gas-phase dissociative ionization e⁻ + IrCp(NCMe) → Ir(NCMe)⁺ + Cp + 2 e⁻, NCMe: acetonitrile / r²SCAN-D4//ωB97X-D3(BJ) (remark: not checked against measurements) / thermodynamic threshold (T = 0 K): 11.83 eV
gas-phase dissociative electron attachment e⁻ + Cu(acac)(PMe3) → Cu(PMe3) + acac⁻, acac: acetylacetonato / ωB97M-V//ωB97X-D3(BJ) (remark: not checked against measurements) / thermodynamic threshold (T = 0 K): 1.65 eV
the gas-phase dissociative ionization e⁻ + NbO(OH)(OiPr)2 → NbO(OiPr)2⁺ + OH + 2 e⁻ / r²SCAN-D4//ωB97X-D3(BJ) (remark: not checked against measurements) / thermodynamic threshold (T = 0 K): 11.81 eV
the gas-phase dissociative electron attachment e⁻ + BMe2(acac) → BMe(acac) + CH3⁻, acac: acetylacetonato / B2GP-PLYP-D3(BJ)//ωB97X-D3(BJ) (remark: not checked against measurements) / thermodynamic threshold (T = 0 K): 2.31 eV
gas-phase ion-pair formation e⁻ + NbF5(thf) → NbF5⁻ + THF⁺ + e⁻, thf: tetrahydrofuran / B2GP-PLYP-D3(BJ)//ωB97X-D3(BJ) (remark: not checked against measurements) / thermodynamic threshold (T = 0 K): 8.72 eV
gas-phase dissociative electron attachment e⁻ + LaCl2(NEt2) → LaCl(NEt2) + Cl⁻ / CCSD(T)//ωB97X-D3(BJ) (remark: not checked against measurements) / thermodynamic threshold (T = 0 K): 1.77 eV
the gas-phase dissociative ionization e⁻ + FeCpH(CO) → FeCp(CO) + H⁺ + 2 e⁻ / CCSD(T)//ωB97X-D3(BJ) (remark: not checked against measurements; some of this molecule's thresholds have a large triples correction) / thermodynamic threshold (T = 0 K): 15.97 eV
gas-phase dissociative ionization e⁻ + Ge(OH)(OtBu) → Ge(OtBu)⁺ + OH + 2 e⁻ / CCSD(T)//ωB97X-D3(BJ) (remark: not checked against measurements) / thermodynamic threshold (T = 0 K): 10.71 eV
gas-phase dissociative electron attachment e⁻ + BBr3(NHMe2) → BBr3⁻ + HNMe2 / r²SCAN-D4//ωB97X-D3(BJ) (remark: not checked against measurements) / thermodynamic threshold (T = 0 K): 0.34 eV
the gas-phase dissociative electron attachment e⁻ + La(NMe2)3 → La(NMe2)2 + NMe2⁻ / ωB97M-V//ωB97X-D3(BJ) (remark: not checked against measurements) / thermodynamic threshold (T = 0 K): 3.00 eV
gas-phase dissociative ionization e⁻ + YH(tBu)2 → Y(tBu)2 + H⁺ + 2 e⁻ / ωB97M-V//ωB97X-D3(BJ) (remark: not checked against measurements) / thermodynamic threshold (T = 0 K): 16.63 eV
the gas-phase ion-pair formation e⁻ + Mg(NH2)(NHtBu) → Mg(NH2)⁻ + NHtBu⁺ (rearranged) + e⁻ / CCSD(T)//ωB97X-D3(BJ) (remark: not checked against measurements) / thermodynamic threshold (T = 0 K): 7.37 eV
the gas-phase ion-pair formation e⁻ + SbMe2(OiPr) → SbMe2⁻ + OiPr⁺ (rearranged) + e⁻ / r²SCAN-D4//ωB97X-D3(BJ) (remark: not checked against measurements) / thermodynamic threshold (T = 0 K): 7.77 eV
the gas-phase dissociative electron attachment e⁻ + Zr(OMe)3(OSiMe3) → Zr(OMe)2(OSiMe3) + OCH3⁻ / r²SCAN-D4//ωB97X-D3(BJ) (remark: not checked against measurements) / thermodynamic threshold (T = 0 K): 3.26 eV
gas-phase dissociative electron attachment e⁻ + PtHMe(cod) → PtH(cod) + CH3⁻, cod: 1,5-cyclooctadiene / B2GP-PLYP-D3(BJ)//ωB97X-D3(BJ) (remark: not checked against measurements) / thermodynamic threshold (T = 0 K): 3.15 eV
gas-phase dissociative ionization e⁻ + Ti(OMe)4(AsH3) → Ti(OMe)3(AsH3)⁺ + OCH3 + 2 e⁻ / PBE0-D3(BJ)//ωB97X-D3(BJ) (remark: not checked against measurements) / thermodynamic threshold (T = 0 K): 9.10 eV